Simulation summary

compound; symmetry; experimental value; method; result
zirconium monotelluride; P-6m2, #187; -; r2SCAN+D4, fully quasi-harmonic; fully quasi-harmonic mean linear thermal expansivity at T = 300 K computed with r2SCAN 8.9 ppm/K
TmRh4B4; P42/nmc, #137; -; DFT-r2SCAN; "fully quasi-harmonic mean linear thermal expansivity at T = 300 K computed with r2SCAN 8.4 ppm/K; proportion of the positive part of the thermal expansion coefficient α at 300 K cancelled by phonons with Grüneisen parameter γ < 0, from the r2SCAN functional 0.0 %"
rock-salt niobium carbide; -; linear thermal expansion coefficient 6.7 10⁻⁶/K (fcc); r2SCAN+rVV10; "fully quasi-harmonic mean linear thermal expansivity at T = 300 K computed with r2SCAN 6.4 ppm/K; r²SCAN percentage of the remaining modes' thermal expansion offset at 300 K by modes that stiffen with increasing volume 0.0 %"
lithium tetraborate; I41cd, #110; linear thermal expansion coefficient 11 10⁻⁶/K (single crystal, along a, 293 to 308 K); DFT-r2SCAN; "fully quasi-harmonic mean linear thermal expansivity at T = 300 K computed with r2SCAN -1.5 ppm/K; proportion of the positive part of the thermal expansion coefficient α at 300 K cancelled by phonons with Grüneisen parameter γ < 0, from the r2SCAN functional 136 %"
monoclinic aluminum niobate; -; -; r2SCAN, fully quasi-harmonic; fully quasi-harmonic mean linear thermal expansivity at T = 300 K computed with r2SCAN 3.6 ppm/K
Mg3Pd2AuH3; P-3m1, #164; -; r2SCAN, fully quasi-harmonic; fully quasi-harmonic mean linear thermal expansivity at T = 300 K computed with r2SCAN 26.7 ppm/K
TaNiSi; Pnma, #62; -; DFT-r2SCAN; "fully quasi-harmonic mean linear thermal expansivity at T = 300 K computed with r2SCAN 7.4 ppm/K; proportion of the positive part of the thermal expansion coefficient α at 300 K cancelled by phonons with Grüneisen parameter γ < 0, from the r2SCAN functional 0.0 %; r2SCAN mismatch in average coefficient of linear thermal expansion over 300–1000 K against a target of 8 × 10⁻⁶/K 0.1 ppm/K"
Th3Si2; P4/mbm, #127; -; r2SCAN, fully quasi-harmonic; fully quasi-harmonic mean linear thermal expansivity at T = 300 K computed with r2SCAN 8.3 ppm/K
Nd3Gd(BO3)4; P1, #1; -; DFT-r2SCAN; "fully quasi-harmonic mean linear thermal expansivity at T = 300 K computed with r2SCAN 7.0 ppm/K; proportion of the positive part of the thermal expansion coefficient α at 300 K cancelled by phonons with Grüneisen parameter γ < 0, from the r2SCAN functional 8 %"
Heusler Ru2TiSn; Fm-3m, #225; -; r2SCAN, fully quasi-harmonic; fully quasi-harmonic mean linear thermal expansivity at T = 300 K computed with r2SCAN 7.3 ppm/K
calcium hydride fluoride; F-43m, #216; -; r2SCAN, fully quasi-harmonic; fully quasi-harmonic mean linear thermal expansivity at T = 300 K computed with r2SCAN 20.6 ppm/K
Na2LiBr3; P-3m1, #164; -; r2SCAN, fully quasi-harmonic; fully quasi-harmonic mean linear thermal expansivity at T = 300 K computed with r2SCAN 72.6 ppm/K